Relaxed structures from a DFT study of Sc on Si's site at the Si core of the basal 90° Shockley partial in SiC (P63mc)

They can include metastable forms and reference structures, such as a clean host or a free molecule. Learned potentials proposed many of the starting structures, and made any amorphous part.

The defect in the dipole's cell (C448ScSi447, charge -1), relaxed in r2SCAN:
896
Lattice="19.5527 -20.1928 -1.5565 17.7566 20.1928 1.5522 0 0 12.3107" pbc="T T T"
Si 8.974 -2.386 -0.185
C 8.889 -5.503 -0.063
C 17.579 -17.966 -0.009
Si 19.366 -17.344 -0.006
C 19.454 -15.45 -0.008
Si 15.936 -14.798 -0.009
Si 21.241 -14.825 -0.01
C 15.97 -12.905 -0.009
C 21.283 -12.922 -0.012
Si 14.205 -12.275 -0.011
Si 19.51 -12.29 -0.011
Si 24.852 -12.309 -0.02
C 14.205 -10.4 -0.012
C 19.52 -10.397 -0.011
C 24.865 -10.398 -0.015
Si 12.429 -9.789 -0.015
Si 17.741 -9.767 -0.011
Si 23.084 -9.755 -0.012
Si 28.433 -9.759 -0.017
C 12.412 -7.914 -0.02
C 17.72 -7.874 -0.01
C 23.077 -7.845 -0.01
C 28.442 -7.83 -0.011
Si 8.883 -7.352 -0.036
Si 14.171 -7.282 -0.012
Si 19.489 -7.242 -0.01
Si 24.86 -7.197 -0.008
Si 30.236 -7.204 -0.017
C 14.13 -5.405 -0.009
C 19.435 -5.352 -0.008
C 24.834 -5.287 -0.004
C 30.264 -5.289 -0.018
Si 10.644 -4.886 -0.019
Si 5.408 -4.812 -0.021
Si 15.875 -4.748 -0.007
Si 21.2 -4.707 -0.009
Si 32.091 -4.699 -0.009
Si 26.623 -4.608 0.023
C 10.652 -3.055 -0.009
C 5.491 -2.926 -0.018
C 15.773 -2.857 0.001
C 21.081 -2.815 -0.009
C 32.188 -2.809 -0.009
Si 13.989 -2.254 0.003
Si 3.789 -2.238 0.012
Si 19.264 -2.199 -0.004
Si 24.652 -2.114 0
Si 30.417 -2.114 0.022
C 13.784 -0.366 0.028
C 19.044 -0.314 0.003
C 36.009 -0.305 -0.002
C 26.576 -2.665 0.071
C 4.055 -0.346 0.073
C 30.737 -0.288 0.082
Si 5.931 0.243 0.124
Si 11.991 0.229 0.071
Si 27.204 0.552 0.37
Si 9.405 0.205 1.202
C 8.072 -3.027 1.363
Si 25.094 0.529 1.394
C 8.967 2.096 1.413
C 20.232 -17.98 1.537
Si 22.037 -17.363 1.539
C 22.119 -15.466 1.531
C 16.807 -15.432 1.53
Si 23.918 -14.851 1.523
Si 18.582 -14.81 1.529
C 13.326 -12.879 1.529
C 18.623 -12.913 1.528
C 23.953 -12.939 1.522
Si 16.855 -12.282 1.528
Si 22.177 -12.296 1.526
C 11.55 -10.405 1.526
C 16.86 -10.398 1.527
C 22.191 -10.395 1.527
C 27.54 -10.409 1.522
Si 9.773 -9.804 1.521
Si 15.084 -9.776 1.527
Si 20.408 -9.762 1.528
Si 25.76 -9.754 1.525
C 9.765 -7.939 1.51
C 15.063 -7.892 1.525
C 20.391 -7.862 1.529
C 25.762 -7.834 1.529
Si 11.53 -7.324 1.525
Si 16.824 -7.257 1.529
Si 22.168 -7.225 1.529
Si 27.548 -7.185 1.532
C 6.256 -5.455 1.516
C 11.509 -5.462 1.529
C 16.772 -5.371 1.532
C 22.12 -5.33 1.53
C 27.557 -5.268 1.541
Si 8.029 -4.876 1.457
Si 13.242 -4.786 1.529
Si 18.527 -4.726 1.532
Si 23.895 -4.673 1.53
Si 29.386 -4.658 1.538
C 2.89 -2.871 1.543
C 13.167 -2.895 1.541
C 18.41 -2.834 1.535
C 23.782 -2.778 1.528
C 29.457 -2.771 1.549
Si 6.372 -2.358 1.527
Si 11.396 -2.31 1.526
Si 16.61 -2.217 1.542
Si 21.944 -2.175 1.529
Si 33.127 -2.17 1.535
C 21.707 -0.293 1.521
C 33.386 -0.282 1.523
Si 19.902 0.326 1.535
Si 35.167 0.333 1.537
C 19.73 2.219 1.538
C 24.92 2.381 1.543
Si 5.179 2.797 1.545
Si 10.752 2.758 1.515
Si 16.156 2.821 1.545
Si 21.477 2.861 1.534
Si 31.857 2.889 1.549
C 5.248 4.697 1.536
C 10.687 4.66 1.531
C 16.068 4.712 1.542
C 21.399 4.747 1.54
C 31.921 4.78 1.547
Si 7.055 5.308 1.509
Si 12.47 5.316 1.539
Si 17.84 5.353 1.541
Si 23.151 5.4 1.545
Si 28.427 5.466 1.549
C 7.077 7.23 1.527
C 12.443 7.226 1.54
C 17.798 7.249 1.542
C 23.119 7.281 1.543
C 28.424 7.332 1.544
Si 10.654 7.855 1.537
Si 16.014 7.869 1.542
Si 21.343 7.885 1.542
Si 26.651 7.92 1.545
C 10.658 9.772 1.541
C 16.008 9.763 1.544
C 21.329 9.764 1.541
C 26.643 9.781 1.536
Si 14.23 10.401 1.544
Si 19.558 10.395 1.543
Si 24.867 10.384 1.538
C 14.253 12.305 1.548
C 19.572 12.286 1.545
C 24.865 12.252 1.534
Si 16.041 12.929 1.547
Si 21.347 12.898 1.542
C 21.389 14.781 1.544
Si 27.673 -2.085 1.602
C 11.154 -0.42 1.592
C 1.345 -0.317 1.554
C 16.389 -0.332 1.561
Si 3.15 0.302 1.57
Si 14.57 0.284 1.584
Si 29.964 0.382 1.567
C 3.352 2.194 1.553
C 14.382 2.178 1.55
C 30.086 2.289 1.569
Si 26.668 2.999 1.593
C 26.665 4.855 1.567
C 16.097 14.821 1.551
Si 17.891 15.45 1.551
C 18.007 17.345 1.558
Si 16.256 17.994 1.556
C 28.178 -0.236 1.737
C 6.744 -0.522 1.76
C 8.277 -0.526 2.472
Si 8.808 -2.357 2.906
Si 8.882 -7.339 3.044
C 8.878 -5.478 3.02
Si 10.618 -4.831 3.049
Si 24.685 -2.116 3.042
C 24.41 -0.235 2.998
Si 22.562 0.357 3.047
Si 7.94 2.719 2.972
C 7.953 4.642 3.026
C 17.577 -17.965 3.072
Si 19.364 -17.342 3.074
C 19.452 -15.448 3.07
Si 15.949 -14.783 3.069
Si 21.239 -14.823 3.068
C 15.977 -12.896 3.068
C 21.282 -12.921 3.065
Si 14.208 -12.276 3.069
Si 19.509 -12.289 3.067
Si 24.854 -12.312 3.058
C 14.207 -10.402 3.066
C 19.52 -10.396 3.067
C 24.866 -10.4 3.063
Si 12.432 -9.792 3.064
Si 17.741 -9.767 3.067
Si 23.084 -9.756 3.066
Si 28.433 -9.759 3.063
C 12.418 -7.923 3.059
C 17.72 -7.874 3.068
C 23.076 -7.846 3.068
C 28.442 -7.831 3.072
Si 14.173 -7.283 3.063
Si 19.489 -7.242 3.068
Si 24.859 -7.198 3.067
Si 30.236 -7.206 3.077
C 14.133 -5.405 3.064
C 19.435 -5.352 3.07
C 24.832 -5.29 3.067
C 30.265 -5.294 3.087
Si 5.409 -4.818 3.065
Si 15.874 -4.746 3.07
Si 21.201 -4.706 3.069
Si 32.09 -4.696 3.077
Si 26.623 -4.62 3.069
C 5.496 -2.94 3.074
C 10.575 -2.936 3.056
C 15.769 -2.853 3.078
C 21.083 -2.814 3.069
C 32.187 -2.803 3.084
C 26.572 -2.692 3.064
Si 3.784 -2.248 3.082
Si 13.979 -2.248 3.085
Si 19.267 -2.199 3.073
Si 30.417 -2.105 3.085
C 13.697 -0.366 3.14
C 3.972 -0.35 3.113
C 19.054 -0.315 3.072
C 36.012 -0.303 3.087
C 30.828 -0.246 3.071
Si 5.764 0.241 3.148
Si 0.506 0.32 3.1
Si 17.252 0.31 3.085
Si 32.572 0.357 3.069
C 6.067 2.131 3.069
C 11.662 2.12 3.086
C 17.073 2.204 3.081
C 22.358 2.245 3.077
C 32.714 2.255 3.084
C 27.529 2.386 3.135
Si 13.454 2.782 3.089
Si 18.831 2.84 3.077
Si 24.077 2.924 3.095
Si 34.485 2.868 3.081
Si 29.281 3.005 3.093
C 13.377 4.681 3.08
C 18.743 4.728 3.078
C 24.032 4.799 3.094
C 29.299 4.859 3.083
Si 9.758 5.279 3.065
Si 15.158 5.334 3.081
Si 20.504 5.37 3.079
Si 31.07 5.437 3.083
Si 25.782 5.451 3.098
C 9.758 7.208 3.075
C 15.122 7.238 3.081
C 20.464 7.26 3.08
C 25.768 7.318 3.086
Si 7.977 7.864 3.069
Si 13.333 7.86 3.081
Si 18.685 7.876 3.08
Si 23.993 7.904 3.082
Si 29.31 7.923 3.082
C 13.332 9.765 3.083
C 18.673 9.764 3.081
C 23.982 9.772 3.078
Si 11.553 10.419 3.081
Si 16.899 10.398 3.083
Si 22.211 10.39 3.08
C 11.569 12.341 3.085
C 16.919 12.295 3.085
C 22.216 12.271 3.08
Si 13.368 12.949 3.087
Si 18.7 12.917 3.085
Si 23.99 12.869 3.073
C 13.416 14.844 3.091
C 18.754 14.807 3.088
Si 20.539 15.427 3.086
Si 15.225 15.466 3.091
C 15.337 17.361 3.096
Si 18.911 17.979 3.098
Si 11.82 0.22 3.187
Si 27.885 0.572 3.421
Si 8.338 0.214 4.294
C 8.057 -3.006 4.496
Si 29.968 0.552 4.495
C 8.795 2.082 4.503
C 20.228 -17.979 4.613
Si 22.033 -17.36 4.614
C 22.117 -15.465 4.606
C 16.804 -15.435 4.609
Si 18.581 -14.812 4.61
Si 23.917 -14.85 4.598
C 13.324 -12.884 4.607
C 18.622 -12.914 4.607
C 23.952 -12.939 4.598
Si 16.855 -12.282 4.608
Si 22.176 -12.296 4.603
C 11.55 -10.405 4.602
C 16.859 -10.397 4.607
C 22.19 -10.395 4.605
C 27.539 -10.41 4.599
Si 9.774 -9.806 4.597
Si 15.084 -9.774 4.605
Si 20.408 -9.762 4.606
Si 25.76 -9.753 4.602
C 9.765 -7.942 4.583
C 15.062 -7.89 4.604
C 20.392 -7.861 4.607
C 25.761 -7.832 4.606
Si 11.529 -7.322 4.589
Si 16.824 -7.256 4.606
Si 22.17 -7.222 4.607
Si 27.544 -7.177 4.61
C 6.257 -5.461 4.597
C 11.507 -5.456 4.582
C 16.771 -5.371 4.609
C 22.125 -5.326 4.607
C 27.535 -5.247 4.62
Si 8.02 -4.867 4.556
Si 13.248 -4.798 4.603
Si 18.527 -4.726 4.609
Si 23.904 -4.666 4.605
Si 29.34 -4.602 4.61
C 2.893 -2.866 4.624
C 13.181 -2.917 4.613
C 18.411 -2.834 4.611
C 23.811 -2.765 4.596
C 29.338 -2.633 4.609
Si 11.415 -2.364 4.626
Si 6.376 -2.299 4.61
Si 16.612 -2.217 4.616
Si 21.956 -2.17 4.603
Si 33.13 -2.172 4.617
C 1.361 -0.317 4.649
C 16.404 -0.331 4.621
C 21.706 -0.291 4.585
C 33.372 -0.283 4.624
Si 14.596 0.286 4.639
Si 19.902 0.326 4.604
Si 35.162 0.336 4.627
Si 25.115 0.383 4.613
C 3.366 2.188 4.638
C 14.398 2.18 4.622
C 19.724 2.219 4.615
C 24.961 2.285 4.627
C 30.143 2.403 4.622
Si 10.683 2.685 4.599
Si 5.2 2.782 4.63
Si 16.164 2.823 4.62
Si 21.47 2.859 4.617
Si 31.893 2.937 4.622
C 10.654 4.619 4.61
C 5.255 4.687 4.617
C 16.073 4.713 4.618
C 21.395 4.748 4.618
C 26.66 4.847 4.637
C 31.942 4.812 4.621
Si 7.062 5.295 4.588
Si 12.452 5.296 4.616
Si 17.843 5.354 4.618
Si 23.143 5.412 4.623
Si 28.426 5.455 4.629
C 7.08 7.222 4.604
C 12.435 7.215 4.618
C 17.8 7.25 4.619
C 23.114 7.29 4.62
C 28.425 7.324 4.622
Si 10.652 7.855 4.614
Si 16.015 7.869 4.619
Si 21.34 7.888 4.619
Si 26.651 7.92 4.621
C 10.658 9.772 4.619
C 16.008 9.763 4.621
C 21.327 9.766 4.619
C 26.643 9.78 4.613
Si 14.231 10.403 4.622
Si 19.557 10.395 4.621
Si 24.868 10.386 4.615
C 14.253 12.308 4.625
C 19.571 12.286 4.623
C 24.866 12.257 4.611
Si 16.041 12.929 4.625
Si 21.346 12.898 4.62
C 16.098 14.822 4.629
C 21.389 14.779 4.622
Si 17.892 15.451 4.629
C 18.008 17.347 4.637
Si 16.257 17.995 4.636
Si 27.38 -2.064 4.655
C 6.593 -0.402 4.689
C 26.89 -0.239 4.731
Si 3.178 0.298 4.671
Si 26.669 2.986 4.657
C 11.024 -0.534 4.836
C 9.482 -0.554 5.513
Si 8.974 -2.386 5.971
C 19.452 -15.451 6.148
Si 15.935 -14.799 6.148
Si 21.239 -14.826 6.147
C 15.97 -12.905 6.145
C 21.282 -12.922 6.144
Si 14.205 -12.276 6.146
Si 19.51 -12.29 6.145
Si 24.852 -12.31 6.136
C 14.205 -10.4 6.143
C 19.52 -10.397 6.145
C 24.865 -10.399 6.141
Si 12.429 -9.789 6.141
Si 17.741 -9.767 6.145
Si 23.083 -9.756 6.143
Si 28.432 -9.759 6.139
C 12.412 -7.914 6.136
C 17.72 -7.873 6.145
C 23.075 -7.847 6.145
C 28.442 -7.831 6.145
Si 8.883 -7.352 6.12
Si 14.171 -7.282 6.143
Si 19.489 -7.241 6.146
Si 24.857 -7.198 6.145
Si 30.235 -7.204 6.139
C 8.889 -5.503 6.092
C 14.13 -5.405 6.146
C 19.435 -5.352 6.147
C 24.828 -5.291 6.149
C 30.261 -5.291 6.135
Si 10.644 -4.886 6.136
Si 5.408 -4.812 6.135
Si 15.875 -4.748 6.149
Si 21.201 -4.706 6.145
Si 32.08 -4.686 6.147
C 10.652 -3.055 6.146
C 5.491 -2.926 6.138
C 21.084 -2.812 6.141
C 32.163 -2.783 6.145
Si 19.267 -2.198 6.148
Si 30.373 -2.095 6.131
C 19.05 -0.313 6.148
C 24.261 -0.26 6.147
C 30.646 -0.208 6.081
Si 22.515 0.344 6.147
Si 32.491 0.368 6.137
C 11.689 2.121 6.142
Si 7.951 2.723 6.091
C 7.957 4.645 6.126
Si 9.759 5.283 6.144
Si 7.977 7.864 6.146
C 17.571 -17.966 6.15
Si 19.361 -17.345 6.152
Si 26.616 -4.617 6.177
C 15.774 -2.857 6.155
C 26.559 -2.69 6.225
Si 13.989 -2.254 6.158
Si 3.79 -2.238 6.168
Si 24.639 -2.106 6.169
C 13.784 -0.366 6.182
C 4.056 -0.345 6.23
C 36.008 -0.303 6.164
Si 11.991 0.229 6.226
Si 0.495 0.322 6.176
Si 17.241 0.31 6.163
C 6.098 2.141 6.185
C 17.068 2.203 6.161
C 22.35 2.242 6.152
C 32.699 2.257 6.16
C 27.52 2.382 6.195
Si 13.466 2.794 6.152
Si 18.828 2.839 6.157
Si 24.073 2.923 6.155
Si 34.477 2.865 6.164
Si 29.273 2.962 6.17
C 13.382 4.688 6.155
C 18.742 4.727 6.157
C 24.029 4.801 6.153
C 29.295 4.835 6.165
Si 15.161 5.337 6.156
Si 20.504 5.369 6.158
Si 31.065 5.428 6.162
Si 25.779 5.456 6.167
C 9.758 7.21 6.152
C 15.124 7.239 6.157
C 20.464 7.26 6.158
C 25.766 7.321 6.16
Si 13.335 7.859 6.156
Si 18.685 7.876 6.159
Si 23.992 7.905 6.159
Si 29.311 7.924 6.159
C 13.334 9.763 6.158
C 18.672 9.763 6.16
C 23.982 9.773 6.155
Si 11.556 10.414 6.159
Si 16.899 10.398 6.161
Si 22.21 10.39 6.157
C 11.575 12.329 6.164
C 16.919 12.296 6.164
C 22.216 12.27 6.158
Si 13.37 12.949 6.166
Si 18.7 12.918 6.163
Si 23.991 12.866 6.152
C 13.419 14.847 6.17
C 18.755 14.808 6.166
Si 20.539 15.43 6.165
Si 15.226 15.466 6.169
C 15.338 17.362 6.174
Si 18.914 17.98 6.179
Si 5.931 0.243 6.28
Si 27.176 0.554 6.409
Si 9.405 0.205 7.357
C 8.072 -3.027 7.518
Si 8.029 -4.876 7.612
C 8.967 2.096 7.569
C 20.228 -17.981 7.693
Si 22.035 -17.364 7.694
C 22.118 -15.467 7.687
C 16.8 -15.437 7.686
Si 23.917 -14.852 7.678
Si 18.577 -14.813 7.686
C 13.327 -12.883 7.684
C 18.621 -12.915 7.684
C 23.953 -12.94 7.677
Si 16.853 -12.285 7.684
Si 22.176 -12.296 7.682
C 11.55 -10.407 7.681
C 16.859 -10.399 7.683
C 22.19 -10.396 7.683
C 27.539 -10.409 7.678
Si 9.773 -9.806 7.677
Si 15.084 -9.777 7.683
Si 20.407 -9.763 7.684
Si 25.759 -9.754 7.68
C 9.765 -7.941 7.666
C 15.063 -7.892 7.681
C 20.39 -7.864 7.685
C 25.761 -7.833 7.684
Si 11.53 -7.324 7.681
Si 16.824 -7.257 7.684
Si 22.166 -7.227 7.684
Si 27.547 -7.185 7.688
C 6.257 -5.455 7.671
C 11.509 -5.463 7.684
C 16.772 -5.371 7.687
C 22.116 -5.335 7.685
C 27.552 -5.268 7.698
Si 13.242 -4.786 7.684
Si 18.527 -4.726 7.686
Si 23.89 -4.679 7.684
Si 29.379 -4.655 7.685
C 2.889 -2.871 7.699
C 13.167 -2.895 7.697
C 18.412 -2.833 7.689
C 23.769 -2.794 7.684
C 29.442 -2.767 7.682
Si 6.372 -2.358 7.682
Si 11.396 -2.31 7.681
Si 16.611 -2.216 7.696
Si 21.938 -2.173 7.686
Si 33.112 -2.166 7.692
Si 27.653 -2.088 7.722
C 11.155 -0.42 7.747
C 1.345 -0.317 7.712
C 16.39 -0.331 7.712
C 21.672 -0.295 7.681
C 33.342 -0.276 7.682
Si 3.15 0.302 7.727
Si 14.571 0.284 7.737
Si 19.888 0.326 7.691
Si 35.144 0.335 7.694
Si 29.912 0.397 7.679
Si 25.164 0.527 7.676
C 3.352 2.194 7.709
C 14.382 2.178 7.705
C 19.724 2.219 7.695
C 30.081 2.293 7.702
C 24.923 2.39 7.703
Si 5.179 2.796 7.701
Si 10.752 2.757 7.67
Si 16.155 2.82 7.7
Si 21.474 2.858 7.695
Si 31.849 2.889 7.703
Si 26.66 3.035 7.721
C 5.247 4.697 7.692
C 10.688 4.66 7.686
C 16.068 4.711 7.697
C 21.397 4.747 7.698
C 31.92 4.78 7.699
C 26.663 4.88 7.709
Si 7.055 5.308 7.664
Si 12.47 5.315 7.694
Si 17.84 5.353 7.696
Si 23.15 5.401 7.701
Si 28.431 5.467 7.702
C 7.077 7.23 7.682
C 12.443 7.226 7.696
C 17.799 7.249 7.697
C 23.119 7.283 7.699
C 28.427 7.332 7.696
Si 10.654 7.854 7.693
Si 16.014 7.869 7.698
Si 21.343 7.885 7.697
Si 26.651 7.918 7.699
C 10.658 9.772 7.697
C 16.007 9.763 7.699
C 21.329 9.765 7.697
C 26.643 9.781 7.691
Si 14.23 10.401 7.699
Si 19.558 10.395 7.698
Si 24.867 10.384 7.694
C 14.252 12.307 7.703
C 19.572 12.286 7.7
C 24.865 12.252 7.69
Si 16.041 12.93 7.703
Si 21.347 12.899 7.698
C 16.097 14.823 7.707
C 21.39 14.781 7.699
Si 17.891 15.45 7.707
C 18.006 17.346 7.714
Si 16.255 17.996 7.714
C 28.16 -0.239 7.774
C 6.745 -0.522 7.915
C 8.277 -0.526 8.628
Si 8.808 -2.357 9.061
C 30.759 -0.291 9.124
Si 27.175 0.609 9.133
Si 7.94 2.719 9.128
C 17.566 -17.968 9.226
Si 19.356 -17.345 9.228
C 19.449 -15.451 9.225
Si 15.938 -14.792 9.226
Si 21.236 -14.825 9.223
C 15.975 -12.901 9.224
C 21.28 -12.922 9.221
Si 14.207 -12.279 9.224
Si 19.508 -12.291 9.223
Si 24.854 -12.311 9.214
C 14.207 -10.404 9.222
C 19.519 -10.398 9.223
C 24.867 -10.399 9.219
Si 12.432 -9.794 9.219
Si 17.74 -9.769 9.223
Si 23.084 -9.756 9.221
Si 28.432 -9.758 9.219
C 12.418 -7.924 9.214
C 17.719 -7.875 9.223
C 23.076 -7.846 9.223
C 28.442 -7.83 9.227
Si 8.883 -7.34 9.2
Si 14.173 -7.283 9.218
Si 19.488 -7.243 9.224
Si 24.859 -7.197 9.223
Si 30.235 -7.203 9.231
C 8.878 -5.478 9.175
C 14.133 -5.406 9.219
C 19.434 -5.353 9.226
C 24.831 -5.288 9.223
C 30.262 -5.288 9.239
Si 5.409 -4.818 9.22
Si 10.618 -4.831 9.204
Si 15.874 -4.746 9.226
Si 21.199 -4.709 9.225
Si 32.09 -4.698 9.232
Si 26.62 -4.608 9.224
C 5.496 -2.94 9.229
C 10.575 -2.936 9.211
C 15.77 -2.853 9.233
C 21.078 -2.817 9.226
C 32.187 -2.811 9.239
C 26.569 -2.664 9.221
Si 3.785 -2.248 9.238
Si 13.98 -2.247 9.24
Si 19.263 -2.198 9.229
Si 24.641 -2.124 9.204
Si 30.42 -2.111 9.201
C 19.041 -0.315 9.229
C 24.285 -0.286 9.182
C 35.998 -0.303 9.239
Si 17.246 0.31 9.241
Si 22.514 0.336 9.217
Si 32.486 0.355 9.236
C 6.068 2.131 9.224
C 11.662 2.12 9.242
C 17.07 2.204 9.237
C 22.355 2.237 9.236
C 32.688 2.249 9.241
Si 13.454 2.782 9.245
Si 18.827 2.841 9.233
Si 24.077 2.924 9.244
Si 34.463 2.862 9.24
C 7.954 4.642 9.182
C 13.377 4.681 9.235
C 18.742 4.729 9.234
C 29.299 4.851 9.231
Si 9.758 5.279 9.22
Si 15.158 5.334 9.237
Si 20.503 5.371 9.235
Si 31.067 5.429 9.242
C 9.758 7.208 9.23
C 15.122 7.238 9.236
C 20.464 7.261 9.236
C 25.769 7.317 9.243
Si 7.977 7.864 9.225
Si 13.333 7.86 9.236
Si 18.685 7.876 9.236
Si 23.994 7.904 9.238
Si 29.312 7.92 9.237
C 13.332 9.766 9.238
C 18.672 9.764 9.237
C 23.983 9.772 9.233
Si 11.553 10.42 9.237
Si 16.899 10.398 9.238
Si 22.211 10.39 9.235
C 11.569 12.342 9.241
C 16.92 12.296 9.241
C 22.217 12.271 9.235
Si 18.7 12.918 9.24
Si 23.99 12.868 9.228
Si 13.367 12.951 9.24
C 13.413 14.848 9.242
C 18.754 14.807 9.244
Si 20.539 15.427 9.241
Si 15.221 15.469 9.245
C 15.327 17.367 9.248
C 13.698 -0.365 9.295
C 3.973 -0.35 9.268
Si 5.765 0.24 9.303
Si 11.821 0.22 9.342
Si 0.497 0.32 9.254
C 27.537 2.426 9.259
Si 29.289 2.977 9.255
C 24.031 4.801 9.251
Si 25.784 5.449 9.253
Si 18.911 17.979 9.253
Si 8.339 0.214 10.449
C 9.766 -7.943 10.738
Si 11.529 -7.322 10.744
C 11.507 -5.457 10.737
Si 8.021 -4.867 10.711
C 8.057 -3.006 10.651
Si 25.164 0.392 10.686
C 8.795 2.082 10.659
Si 7.062 5.295 10.744
C 20.228 -17.98 10.765
Si 22.033 -17.36 10.768
C 22.117 -15.465 10.76
C 16.801 -15.438 10.765
Si 18.578 -14.813 10.764
Si 23.917 -14.85 10.753
C 13.323 -12.887 10.764
C 18.621 -12.915 10.763
C 23.952 -12.939 10.753
Si 16.854 -12.285 10.763
Si 22.176 -12.296 10.758
C 11.55 -10.408 10.758
C 16.859 -10.399 10.762
C 22.19 -10.395 10.76
C 27.539 -10.41 10.754
Si 9.774 -9.807 10.752
Si 15.084 -9.775 10.76
Si 20.408 -9.762 10.761
Si 25.761 -9.752 10.758
C 15.062 -7.89 10.759
C 20.392 -7.862 10.762
C 25.762 -7.828 10.762
Si 16.823 -7.257 10.762
Si 22.169 -7.224 10.762
Si 27.546 -7.172 10.765
C 6.257 -5.462 10.753
C 16.771 -5.371 10.764
C 22.123 -5.33 10.764
C 27.538 -5.234 10.775
Si 13.248 -4.798 10.759
Si 18.526 -4.726 10.765
Si 23.901 -4.674 10.764
Si 29.348 -4.596 10.767
C 2.892 -2.866 10.778
C 13.181 -2.917 10.768
C 18.41 -2.834 10.768
C 23.799 -2.782 10.763
C 29.361 -2.616 10.771
Si 11.415 -2.364 10.781
Si 6.376 -2.299 10.765
Si 16.611 -2.217 10.772
Si 21.945 -2.173 10.761
Si 33.125 -2.175 10.77
Si 27.416 -2.065 10.808
C 6.594 -0.402 10.844
C 1.359 -0.318 10.8
C 16.403 -0.331 10.78
C 21.663 -0.297 10.753
C 33.345 -0.287 10.77
Si 3.177 0.297 10.825
Si 14.595 0.286 10.796
Si 19.881 0.325 10.766
Sc 29.505 0.307 10.752
Si 35.141 0.333 10.777
C 3.366 2.188 10.792
C 14.398 2.18 10.778
C 19.72 2.219 10.772
C 24.974 2.284 10.771
C 30.095 2.396 10.789
Si 10.683 2.685 10.754
Si 5.199 2.782 10.784
Si 16.163 2.823 10.776
Si 21.467 2.86 10.767
Si 31.84 2.901 10.781
Si 26.683 2.983 10.807
C 10.654 4.619 10.765
C 5.255 4.687 10.772
C 16.072 4.713 10.774
C 21.394 4.749 10.774
C 26.667 4.842 10.795
C 31.934 4.796 10.779
Si 12.452 5.296 10.771
Si 17.842 5.355 10.774
Si 23.143 5.413 10.777
Si 28.434 5.447 10.783
C 7.08 7.222 10.76
C 12.435 7.215 10.773
C 17.8 7.25 10.775
C 23.115 7.29 10.777
C 28.427 7.319 10.777
Si 10.652 7.855 10.77
Si 16.015 7.869 10.775
Si 21.341 7.888 10.775
Si 26.654 7.915 10.778
C 10.657 9.772 10.774
C 16.008 9.763 10.776
C 21.327 9.766 10.774
C 26.644 9.777 10.769
Si 14.23 10.403 10.776
Si 19.557 10.395 10.776
Si 24.869 10.385 10.771
C 14.252 12.308 10.778
C 19.571 12.286 10.778
C 24.867 12.256 10.767
Si 16.04 12.93 10.779
Si 21.346 12.897 10.776
C 16.096 14.824 10.782
C 21.389 14.779 10.778
Si 17.891 15.451 10.783
C 18.004 17.349 10.79
Si 16.251 17.995 10.789
C 27.115 -0.19 10.905
C 11.024 -0.534 10.992
C 9.482 -0.554 11.668
C 24.279 -0.257 12.227
Si 7.951 2.723 12.246
Si 0.494 0.321 12.325
Si 17.238 0.309 12.324
Si 22.512 0.347 12.27
Si 32.486 0.355 12.305
C 6.098 2.141 12.34
C 11.688 2.121 12.297
C 17.068 2.203 12.318
C 22.356 2.243 12.3
C 32.69 2.248 12.318
Si 13.466 2.794 12.308
Si 18.827 2.839 12.313
Si 24.078 2.927 12.299
Si 34.466 2.861 12.317
Si 29.28 2.955 12.33
C 7.957 4.645 12.281
C 13.382 4.688 12.311
C 18.741 4.728 12.313
C 24.033 4.8 12.307
C 29.29 4.835 12.335
Si 9.758 5.283 12.3
Si 15.161 5.337 12.311
Si 20.503 5.37 12.313
Si 25.787 5.444 12.328
Si 31.062 5.422 12.316
C 9.758 7.21 12.307
C 15.124 7.239 12.313
C 20.463 7.26 12.314
C 25.77 7.313 12.318
Si 7.977 7.864 12.302
Si 13.335 7.859 12.311
Si 18.684 7.876 12.314
Si 23.995 7.902 12.315
Si 29.311 7.92 12.315
C 13.334 9.764 12.313
C 18.672 9.764 12.315
C 23.983 9.771 12.311
Si 11.555 10.415 12.314
Si 16.899 10.398 12.316
Si 22.211 10.389 12.313
C 11.575 12.33 12.318
C 16.919 12.296 12.318
C 22.217 12.27 12.313
Si 13.371 12.945 12.319
Si 18.699 12.918 12.317
Si 23.991 12.866 12.307
C 13.421 14.838 12.323
C 18.754 14.808 12.321
Si 20.539 15.43 12.319
Si 15.225 15.466 12.323
C 15.337 17.362 12.328
Si 18.912 17.98 12.333
C 27.519 2.371 12.373
